First-principles data

Q: What does r²SCAN give for the Σ7 (321)[-111] symmetric tilt grain boundary in bcc W (pulled along its normal at 0 K with the lateral lattice held, 60-site bicrystal 5.5 Å across at its narrowest with boundaries 13 Å apart, 450 eV cutoff, strain counted from the clean bicrystal's length)?
A: The distance between the W-W neighbours that the load stretches most (at 0% strain) is 2.84 Å and the radius of the largest void, to the nearest nucleus (at 0% strain) is 2.1 Å.